Zr2Al3(1 0 0) surface (No. 43), 9.6 Å thin film by N12 (remark: doubtful: it includes the strain energy of another functional's geometry) -> surface formation energy 2.03 J/m2
Sr3PbTe4(1 1 0) surface (No. 123), 6.6 Å thin film by r2SCAN+rVV10 -> surface formation energy 0.38 J/m2